{"compound": "AuAgP₃", "space_group": "C2/m", "method": "DFT (r2SCAN)", "remark": "By 300 K the gap moves by over half of itself, which is too much for a theory of second order", "rms displacement along one axis (P, 0 K) [pm]": 4.8, "rms displacement along one axis (P, 300 K) [pm]": 9.3, "rms displacement along one axis (Ag, 0 K) [pm]": 4.8, "rms displacement along one axis (Ag, 300 K) [pm]": 14.0, "rms displacement along one axis (Au, 0 K) [pm]": 3.8, "rms displacement along one axis (Au, 300 K) [pm]": 11.1}